Simulation summary

crystal, space group, case, expt., theory, remark, result
HfSnTe4, Cmc21, "(010) surface, against: InP", -, band alignment in G0W0 (on r²SCAN's bands), -, G0W0 ionization potential 5.02 eV; electron affinity χ at the G_0W_0 level 4.32 eV; G0W0 conduction band offset relative to InP 0.22 eV; G₀W₀ VBO for holes coming from InP -0.96 eV; limiting band-offset barrier for carriers from InP (G₀W₀) -0.96 eV
CaS2C2N2, C2/c, (100) slab, -, "G₀W₀@r²SCAN, with the vacuum from r²SCAN", -, G0W0 ionization potential 8.19 eV; electron affinity χ at the G_0W_0 level 2.13 eV
Sr2MgWO6, P21/c, (010) surface, -, band alignment in G0W0 (on r²SCAN's bands), about 1.0 eV less on a face of like energy, "G0W0 ionization potential 7.75 eV; E_vac − E_CBM (G0W0, most stable face) 2.64 eV"
Pb3As2O8, P2_1/c, (010) slab, -, "G₀W₀@r²SCAN, with the vacuum from r²SCAN", -, G0W0 ionization potential 7.85 eV; electron affinity χ at the G_0W_0 level 2.46 eV
Ga8SiO14, Pmc2_1, "(100) slab, atoms: as cut", -, "G₀W₀@r²SCAN, with the vacuum from r²SCAN", -, G0W0 ionization potential 8.02 eV; electron affinity χ at the G_0W_0 level 2.99 eV
AlCdAsSe, R3m, (11-20) slab, -, band alignment in G0W0 (on r²SCAN's bands), -, G0W0 ionization potential 6.54 eV; electron affinity χ at the G_0W_0 level 4.21 eV; CBM energy above the H⁺/H₂ redox level at pH 7 (G₀W₀) -0.19 eV; depth of the G₀W₀ valence band maximum below the water oxidation level at pH 7 1.28 eV; lesser of the water reduction and oxidation margins at pH 7 from G_0W_0 band edges of the most stable face -0.19 eV
Re2ZnO8, P-3m1, (0001) slab, -, band alignment in G0W0 (on r²SCAN's bands), -, "G0W0 ionization potential 10.60 eV; E_vac − E_CBM (G0W0, most stable face) 3.75 eV"
wolframite-type TaInO4, -, (010) slab, -, band alignment in G0W0 (on r²SCAN's bands), -, "G0W0 ionization potential 8.37 eV; E_vac − E_CBM (G0W0, most stable face) 2.60 eV"
orthorhombic Ba2SiO4, -, (010) slab, -, "G₀W₀@r²SCAN, with the vacuum from r²SCAN", -, G0W0 ionization potential 6.99 eV; electron affinity χ at the G_0W_0 level -0.49 eV
K2AuBi, Cmcm, (100) surface, -, band alignment in G0W0 (on r²SCAN's bands), -, G0W0 ionization potential 2.69 eV; electron affinity χ at the G_0W_0 level 0.90 eV; G0W0 valence band offset (hole barrier) from GaAs at the most stable surface -3.04 eV; limiting band-offset barrier for carriers from GaAs (G₀W₀) -3.04 eV; G₀W₀ CBO vs. GaAs at the lowest-energy facet 3.26 eV
Be2MgSe3, Cc, (33-1) slab, -, band alignment in G0W0 (on r²SCAN's bands), -, G0W0 ionization potential 7.39 eV; electron affinity χ at the G_0W_0 level 3.00 eV; CBM energy above the H⁺/H₂ redox level at pH 7 (G₀W₀) 1.03 eV; depth of the G₀W₀ valence band maximum below the water oxidation level at pH 7 2.13 eV; lesser of the water reduction and oxidation margins at pH 7 from G_0W_0 band edges of the most stable face 1.03 eV
AsSe2, C2, (001) slab, -, band alignment in G0W0 (on r²SCAN's bands), -, "G0W0 ionization potential 5.51 eV; E_vac − E_CBM (G0W0, most stable face) 4.36 eV"
Pr2O2Te, I4/mmm, (100) slab, -, "G₀W₀@r²SCAN, with the vacuum from r²SCAN", 4f levels left out, G0W0 ionization potential 4.69 eV; electron affinity χ at the G_0W_0 level 1.62 eV
orthorhombic ZnGeN2, Pna2_1, "(010) slab, atoms: as cut", -, band alignment in G0W0 (on r²SCAN's bands), -, G0W0 ionization potential 7.15 eV; electron affinity χ at the G_0W_0 level 3.65 eV
wurtzite LiI, -, "(10-10) slab, atoms: as cut", LiI (Fm-3m): ionisation energy = 7.3 eV (photoemission threshold), band alignment in G0W0 (on r²SCAN's bands), -, G0W0 ionization potential 7.87 eV
Bi2WO6, C2/m, (20-1) surface, -, band alignment in G0W0 (on r²SCAN's bands), -, "G0W0 ionization potential 7.73 eV; E_vac − E_CBM (G0W0, most stable face) 4.46 eV"
Nd3NS3, Pnma, (100) slab, -, band alignment in G0W0 (on r²SCAN's bands), 4f levels left out, "G0W0 ionization potential 5.64 eV; electron affinity χ at the G_0W_0 level 3.36 eV; hole barrier height from Si (G0W0, most stable facet) -0.29 eV; minimum band offset relative to Si (G0W0) -0.29 eV; electron barrier height Φ_e from silicon at the most stable surface calculated with G0W0 1.26 eV"
MgB2C2, Pnnm, (001) slab, -, band alignment in G0W0 (on r²SCAN's bands), -, G0W0 ionization potential 5.51 eV; electron affinity χ at the G_0W_0 level 3.16 eV
SrPbCl2F2, P4mm, (100) surface, -, "G₀W₀@r²SCAN, with the vacuum from r²SCAN", a learned potential puts a cut that couldn't be used 0.24 J/m² lower, G0W0 ionization potential 8.71 eV; electron affinity χ at the G_0W_0 level 2.34 eV
melilite-type CdBa2Ge2O7, -, (001) slab, -, band alignment in G0W0 (on r²SCAN's bands), about 2.7 eV more on a face of like energy; a learned potential puts a cut that couldn't be used 0.10 J/m² lower, G0W0 ionization potential 5.23 eV; electron affinity χ at the G_0W_0 level -0.24 eV; G0W0 valence band offset (hole barrier) from CdTe at the most stable surface -1.07 eV; limiting band-offset barrier for carriers from CdTe (G₀W₀) -1.07 eV
BeCd4Te5, I-4, (132) slab, -, band alignment in G0W0 (on r²SCAN's bands), -, "G0W0 ionization potential 6.33 eV; E_vac − E_CBM (G0W0, most stable face) 4.11 eV"
BiSbTe3, R3m, (0001) slab, -, band alignment in G0W0 (on r²SCAN's bands), -, "G0W0 ionization potential 5.42 eV; E_vac − E_CBM (G0W0, most stable face) 4.77 eV"
BiNaO2, C2/c, (010) slab, -, band alignment in G0W0 (on r²SCAN's bands), -, G0W0 ionization potential 5.05 eV; electron affinity χ at the G_0W_0 level 2.65 eV; CBM energy above the H⁺/H₂ redox level at pH 7 (G₀W₀) 1.37 eV; depth of the G₀W₀ valence band maximum below the water oxidation level at pH 7 -0.21 eV; lesser of the water reduction and oxidation margins at pH 7 from G_0W_0 band edges of the most stable face -0.21 eV
NbPr3O4I6, P6_3/m, (10-10) slab, -, band alignment in G0W0 (on r²SCAN's bands), 4f levels left out, "G0W0 ionization potential 7.52 eV; E_vac − E_CBM (G0W0, most stable face) 4.62 eV"
BaPbSi2O6, Cmcm, "(010) surface, atoms: as cut", -, band alignment in G0W0 (on r²SCAN's bands), -, G0W0 ionization potential 4.72 eV; electron affinity χ at the G_0W_0 level -1.63 eV
DyKS2, R-3m, (10-14) slab, -, band alignment in G0W0 (on r²SCAN's bands), 4f levels left out, "G0W0 ionization potential 6.16 eV; E_vac − E_CBM (G0W0, most stable face) 2.12 eV"
scheelite-type TcNaO4, -, (101) slab, -, band alignment in G0W0 (on r²SCAN's bands), about 1.1 eV more on a face of like energy, G0W0 ionization potential 8.39 eV; electron affinity χ at the G_0W_0 level 3.09 eV; depth of the G₀W₀ valence band maximum below the water oxidation level at pH 7 3.14 eV
Ti2Er2O7, Fd-3m, (110) slab, -, band alignment in G0W0 (on r²SCAN's bands), 4f levels left out, G0W0 ionization potential 7.28 eV; electron affinity χ at the G_0W_0 level 2.50 eV; CBM energy above the H⁺/H₂ redox level at pH 7 (G₀W₀) 1.53 eV; depth of the G₀W₀ valence band maximum below the water oxidation level at pH 7 2.03 eV; lesser of the water reduction and oxidation margins at pH 7 from G_0W_0 band edges of the most stable face 1.53 eV
HfIn2F6, P-3m1, "(0001) slab, against: water", -, "G₀W₀@r²SCAN, with the vacuum from r²SCAN", -, G0W0 ionization potential 5.47 eV; electron affinity χ at the G_0W_0 level 2.67 eV
zinc-blende GaAs, -, (110) slab, "ionisation energy = 5.56 eV (single crystal, (110) face, cleaved surface, photoelectric yield), electron affinity = 4.05 eV (single crystal, (110) face, cleaved surface)", band alignment in G0W0 (on r²SCAN's bands), -, G0W0 ionization potential 5.74 eV; electron affinity χ at the G_0W_0 level 4.16 eV; CBM energy above the H⁺/H₂ redox level at pH 7 (G₀W₀) -0.14 eV; depth of the G₀W₀ valence band maximum below the water oxidation level at pH 7 0.48 eV; lesser of the water reduction and oxidation margins at pH 7 from G_0W_0 band edges of the most stable face -0.14 eV
Zn3SeS2, Cc, (010) slab, -, band alignment in G0W0 (on r²SCAN's bands), -, G0W0 ionization potential 7.13 eV; electron affinity χ at the G_0W_0 level 3.76 eV; CBM energy above the H⁺/H₂ redox level at pH 7 (G₀W₀) 0.26 eV; depth of the G₀W₀ valence band maximum below the water oxidation level at pH 7 1.88 eV; lesser of the water reduction and oxidation margins at pH 7 from G_0W_0 band edges of the most stable face 0.26 eV
cubic SnBaO3, -, (100) slab, "SnBaO3 (Pm-3m): ionisation energy = 7.01 eV, electron affinity = 3.91 eV", band alignment in G0W0 (on r²SCAN's bands), from the mean of two faces 2.0 eV apart, G0W0 ionization potential 6.28 eV; electron affinity χ at the G_0W_0 level 3.19 eV